DFT results

reaction MoO2(acac)2* → MoO2(CH3C(O)CHC(CH2)O)(acac)* + H* on Mo(321), acac: acetylacetonate
functional: r²SCAN+rVV10//rev-vdW-DF2
remark: the same calculation in rev-vdW-DF2 missed its lab check
activation barrier relative to the adsorbed reactant: 0.13 eV
saddle-point energy with respect to the gaseous reactant: -7.50 eV

a free-standing (100) film of 3 cation layers cut from tetragonal (P42/nmc) ZrO2, indexed on a 3.6 × 3.6 × 5.2 Å cell, bare
functional: r²SCAN+rVV10
remark: not checked against measurements; the film left that phase as it relaxed, and what it became depends on the search; the k-mesh can miss a band edge
ionization energy of the surface with the higher vacuum level: 7.63 eV
E_vac − E_VBM at the surface with the lower E_vac: 7.54 eV
higher-vacuum-level-side electron affinity: 3.24 eV
EEA on the low-vacuum-level side of the slab: 3.15 eV
theoretical band gap Eg (counting any surface states): 4.39 eV

the gas-phase dissociative ionization e⁻ + SbMe2(SMe) → SbMe(SMe) + CH3⁺ + 2 e⁻
functional: r²SCAN-D4//ωB97X-D3(BJ)
remark: not checked against measurements
thermochemical threshold at 0 K: 12.32 eV

short-circuited Nb(110)/wurtzite AlN(0001)/Nb(110) capacitor, 8 cation monolayers, single-domain state, abrupt contacts to body-centred cubic Nb strained onto the film
functional: HSE06 band edges on the r²SCAN+rVV10 line-up
remark: this method missed its lab check
conduction-band offset from the electrode Fermi level (P away from the interface): 2.28 eV
electron Schottky barrier height with polarization pointing toward the interface: 2.84 eV
p-type Schottky barrier with polarisation pointing away from the interface: 3.41 eV
Φp (P pointing toward the interface): 2.85 eV

Ge_Sn substitutional impurity in free-standing monolayer SnSe with a puckered honeycomb lattice
functional: r²SCAN+rVV10
remark: the carrier is lower when delocalised; an unsure charge correction; such values missed their lab check
transition level (0/2+) above Ev: -0.43 eV
transition level (0/2+) below Ec: 1.82 eV
(+2/0) transition level referenced to vacuum: -5.08 eV

H at an interstitial site in low-density amorphous InGaZnO4, ρ = 4.75 g cm⁻³, 168-atom supercell, sample 2, EF at the CBM, referenced to ½H2
functional: HSE06 (relaxed in HSE06)
remark: a learned potential made the glass; not checked against measurements; includes a lasting rearrangement of the glass
energy of formation at the most favourable site as a hydroxyl group with two neighbouring trapped electrons (charge -1): -0.71 eV

clean m-HfO2(-111), etch step *Hf + *OH + HF(g) → *Hf-F + H2O(g) (HF turning OH into H2O; once the site has reacted with 1 HF), 1.31 nm^2 surface supercell
functional: ωB97M-V//r²SCAN+rVV10
remark: not checked against measurements; no saddle was found; the barrier from the intact adsorbed state is unknown
max_(i<j) (Ej − Ei) along the reaction path, including desorption: 0.70 eV

the reaction SiClN(CH3)2* → SiN(CH3)2* + Cl* on Si-terminated NiSi2(111)
functional: r²SCAN+rVV10//rev-vdW-DF2
remark: not checked against measurements
ΔrE for separately adsorbed species: -0.17 eV

gaseous GeEt3Cl, name: chlorotriethylgermane
functional: ωB97X-D3(BJ)
zero-point vibrational energy: 5.431 eV

hexagonal GaCuZr (P6_3/mmc)
functional: LAK
remark: not checked against measurements; the lattice has imaginary phonons at 295 K in one or more functionals
areal ballistic conductance for transport normal to the (0001) plane: 0.709 ×10¹⁵ S/m²
areal ballistic conductance for transport normal to the (10-10) plane: 0.624 ×10¹⁵ S/m²
areal ballistic conductance for transport normal to the (11-20) plane: 0.644 ×10¹⁵ S/m²
areal ballistic conductance for transport normal to the (10-11) plane: 0.696 ×10¹⁵ S/m²
average Sharvin conductance per unit area over all plane orientations: 0.698 ×10¹⁵ S/m²

trigonal diniobium carbide (P-3m1), at the r2SCAN equilibrium geometry
functional: LAK
remark: the lattice has imaginary phonons at 295 K in one or more functionals
mean Fermi velocity vF: 5.38 ×10⁵ m/s

polar Pca2₁ Hf0.5Zr0.5O2 containing Al on 6.25% of cation sites together with compensating O-site vacancies on 1.56% of O sites, film orientation (111), biaxial strain +2%, one Hf15Zr15Al2O63 SQS, switching path: uniform, via tetragonal
functional: r²SCAN
remark: not checked against measurements; the tetragonal structure is distorted
ferroelectric switching barrier: 40.2 meV per formula unit
energy offset of the reversed-polarization state from the starting state, without dopant migration: 35.2 meV per formula unit
half the switched polarization along c: 33.3 μC/cm2

N_O defect in a-In-Ga-Zn-O with a cation ratio of In:Ga:Zn = 10:1:1, site: O, original neighbors: In 2.08 Å, Zn 2.09 Å, In 2.11 Å, In 2.52 Å
functional: HSE06 (relaxed in HSE06)
remark: a learned potential made the glass; not checked against measurements, and a related check on crystals missed; one site in one model; may include the glass's own relaxation
transition level (-/+) above Ev: 1.58 eV

4H-silicon carbide (P6_3mc), silicon-site vacancy paired with nitrogen replacing carbon, 4H polytype, charge 0, spin 3/2, on the hexagonal site of C and the quasi-cubic site of Si, about Cs symmetry, nucleus: C with 3 Si at 1.84 Å, with the most spin, mean of 3 alike
functional: DD-PBE0 on HSE06 geometries
remark: a state with opposed spins is lower; not HSE06's ground state
¹³C isotropic hyperfine parameter a_iso: 32.5 MHz
b(¹³C) (where A∥ = a + 2b): 20.9 MHz
N↑ − N↓ in the atom's Voronoi cell: 0.739 electrons

gas-phase DI channel e⁻ + RuOCl2 → 2e⁻ + RuOCl⁺ + Cl
functional: r²SCAN-D4//ωB97X-D3(BJ)
remark: not checked against measurements; a ground state's spin is unsure
thermochemical threshold at 0 K: 12.97 eV

clean (110) facet of W, H2O adsorbed on a full inhibitor layer of acetylacetone (enol) (bound by Hacac → C5H7O2* + ½ H2; 2.7 per nm²), 1.48 nm² slab cell, gas phase at 10 Pa
functional: transition-state theory on optB88-vdW//r²SCAN+rVV10
remark: r2SCAN+rVV10 missed its lab check on layers' densities and losses
log10 of the equilibrium fractional coverage by the intact molecule at 250 °C, ignoring reactions: -10.4

missing O atom with 2 F atoms added, near the boundary of amorphous Al2O3 on amorphous InGaZnO4, d_int = 2.5 Å (in a-InGaZnO4, from interface #2)
functional: HSE
remark: one site in one model; includes a wider rearrangement of the stack; not checked against measurements
Eb (positive = bound) vs. 2 isolated interstitial F atoms 6.3 Å into a-InGaZnO4, EF at the CBM of a-InGaZnO4: 1.64 eV

bare α-Al2O3 (0001) substrate, C atom (bonded to 2 H, N and C; one of 4 alike) of intact adsorbed Zr(NEtMe)4, adsorbed at an areal density of 0.73/nm²
functional: r²SCAN+rVV10
minimum C–H bond length: 1.09 Å
maximum C–H bond length: 1.10 Å
C-N bond distance: 1.49 Å
r(C-C): 1.52 Å
height relative to the topmost heavy atom of the surface before adsorption: 2.7 Å

amorphous In-Ga-Zn oxide (In:Ga:Zn = 5:1:6), O atom (bonded to 2 In and 1 Zn; 2.67 Å from the defect) at an O vacancy holding one H (charge +1; as H on metal; the missing O was bonded to 2 In and 2 Zn; nearest metals Zn at 2.0 Å, In at 2.2 Å, Zn at 2.2 Å, In at 2.3 Å and Ga at 3.7 Å)
functional: r²SCAN
remark: such values missed their lab check; a learned potential made the glass
¹⁷O quadrupolar coupling constant C_Q: 5.31 MHz
quadrupolar asymmetry: 0.53

H-terminated Si(001)-(2×1) apart from the reaction site, with one subsurface Ga atom directly below the reaction site, reaction SiHCl3(g) → SiHCl2* + Cl* (dissociative adsorption) at the two atoms of one dimer (bare Si and bare Si), periodic surface cell, 2.36 nm²
functional: r²SCAN+rVV10
transition-state interatomic distance of the Si–Si bond made in the reaction: 2.79 Å
d(Cl–Si) at the TS (bond formed): 2.28 Å
TS bond length of the Si–Cl bond that is cleaved: 2.30 Å
lower bound on the magnitude of the imaginary frequency at the transition state: 88 1/cm

S on the Si site at the coincidence interface between tetragonal WSi2(110) and Ti-terminated TiN(111), area per solute 0.71 nm², supercell with 4:9 surface cells, rotation angle 0.2°, in-plane strains in TiN of 1.2% and 0.4%
functional: r²SCAN
remark: not checked against measurements; an idealized interface, with no sites tried inside the TiN
segregation energy at the most stable site, relative to a substitutional site in bulk WSi2 (negative = favorable segregation): -1.68 eV

acid attack by aqueous H3O⁺ on the silicon nitride model cluster SiH(OH)2-NHSiH3 with hydrolysis of its Si–N bond, microsolvated by 3 extra waters, 1 mol/L etchant, associative route
functional: ωB97M-V/C-PCM//B3LYP-D4
remark: this method missed its lab check
Gibbs free energy of the reactant complex relative to the separated reactants at 25 °C: 21.7 kJ mol⁻¹
G(adduct intermediate) − G(separated reactants) at 25 °C: 14.5 kJ mol⁻¹
ΔG(TS2, Si–N cleavage + H transfer) vs. separated reactants at 25 °C: 24.7 kJ mol⁻¹
relative free energy of the product complex (PC) at 25 °C, with the sum of the isolated reactants set to zero: -42.1 kJ mol⁻¹

decomposition of surface-bound Ta(CH3)3 to surface-bound Ta(CH3)2 and CH3 on aluminum-terminated Al3Ta(110)
functional: harmonic transition-state theory on RPBE//rev-vdW-DF2
remark: the saddle has no imaginary mode on a rigid slab
log10 of the rate constant of the forward reaction in s⁻¹ at 200 °C: 8.4
log10 of the rate constant of the forward reaction in s⁻¹ at 300 °C: 9.3
log10 of the rate constant of the forward reaction in s⁻¹ at 400 °C: 10.0
lg(k_rev/s⁻¹) at 300 °C, site-normalised, unit coverages: 6.0

loss of one H atom from adsorbed CH2NH to the Ni/Si-terminated NiSi(111) surface, leaving CHNH* and H*
functional: rev-vdW-DF2
C-H bond length in the transition state (breaking bond): 1.59 Å
ν‡ (magnitude of the imaginary frequency, fixed slab): 682 1/cm
net charge on the adsorbate at the saddle point (Bader partitioning): -1.48 e
zero-point energy contribution to the forward activation barrier: -0.16 eV